FeCoGaSi (space group F-43m) by PBEsol → bulk modulus 229 GPa
ScZr3O (space group Pm-3m, no. 221) by PBEsol → bulk modulus 125 GPa
Rh3NiGa2 (space group P4/mmm, no. 123) by PBEsol → bulk modulus 224 GPa
PtNi2Cu3Al6 (space group I4mm, no. 107) by HSE06 → bulk modulus 148 GPa
Cd2ZnSeTe2 (space group I-4m2) by optB88-vdW → bulk modulus 41 GPa
Rh3Cu3S8 (space group R-3m, no. 166) by HSE06 → bulk modulus 105 GPa
MgCd3SeTe3 (space group Pm) by PET-OMAD-S+D3(BJ) (machine-learned potential) → bulk modulus 45 GPa
Cu7Al6 (space group R-3m, no. 166) by PET-OMat-S (machine-learned potential) → bulk modulus 114 GPa
HfTiZnGa (space group I-4m2, no. 119) by PET-OMAD-S (machine-learned potential) → bulk modulus 115 GPa
V2MoMn (space group Pmma) by PBEsol → bulk modulus 249 GPa
MnPt4Zn3 (space group Pmmm) by PBEsol → bulk modulus 201 GPa
Rb2CdZn2S4 (space group C2/m) by PET-OMat-S+D3(BJ) (machine-learned potential) → bulk modulus 35 GPa
ordered TaPtSi0.75Ge0.25 (space group Pm, no. 6) by SevenNet-0 (machine-learned potential) → bulk modulus 198 GPa
Ca2RhAgN (space group P4/mmm, no. 123) by HSE06 → bulk modulus 78 GPa
CaLa2RhS4O2 (space group P-1, no. 2) by SevenNet-0 (machine-learned potential) → bulk modulus 63 GPa
ordered Hf0.5Ti0.5NbO4 (space group Cmm2, no. 35) by MACE-MPA-0 (machine-learned potential) → bulk modulus 196 GPa